{"compound": "PbMo6S8 Chevrel phase(11-20) surface", "method": "r2SCAN meta-GGA", "workfunction [eV]": 5.31}
{"compound": "Ti4CN(001) surface", "space_group": "P2_1/c, no. 14", "method": "r2SCAN meta-GGA", "workfunction [eV]": 2.84}
{"compound": "MnOs(210) surface", "space_group": "Pm-3m, no. 221", "method": "r2SCAN meta-GGA", "workfunction [eV]": 4.36}
{"compound": "TmNiSi2(110) surface", "space_group": "Cmcm, no. 63", "system": "no spin", "method": "r2SCAN meta-GGA", "workfunction [eV]": 3.44}
{"compound": "Ti4GeN3(10-10) surface", "space_group": "P6_3/mmc, no. 194", "method": "r2SCAN meta-GGA", "workfunction [eV]": 3.12}
{"compound": "Th5CSb3(11-22) surface", "space_group": "P6_3/mcm, no. 193", "method": "r2SCAN meta-GGA", "workfunction [eV]": 3.09}
{"compound": "SrPdPtAs2(001) surface", "space_group": "P2_1/c, no. 14", "method": "r2SCAN+rVV10", "workfunction [eV]": 4.04}
{"compound": "AgTe2", "space_group": "Pa-3", "system": "(201) surface", "method": "r2SCAN meta-GGA", "workfunction [eV]": 4.99}
{"compound": "Y4NiS3(01-15) surface", "space_group": "R-3m, no. 166", "method": "r2SCAN meta-GGA", "workfunction [eV]": 2.75}
{"compound": "YTaN2(011) surface", "space_group": "Pnma, no. 62", "method": "r2SCAN meta-GGA", "workfunction [eV]": 2.42}
{"compound": "HfTaFe4(0001) surface", "space_group": "P-3m1, no. 164", "method": "r2SCAN+rVV10", "workfunction [eV]": 3.30}
{"compound": "Sc3Zr2N4(30-1) surface", "space_group": "C2/m, no. 12", "method": "r2SCAN meta-GGA", "workfunction [eV]": 2.48}